Computed values

We ran rev-vdW-DF2 with spin-orbit coupling on 2L MoSe2 (3R, AbA/BcB) (stacking notation starts at the bottom, capitals mark anions) (remark: not checked against measurements) and found that its K-point splitting of the top two valence bands is 60 meV and its atom-averaged electrostatic potential of the upper layer minus that of the lower layer is -51.8 mV.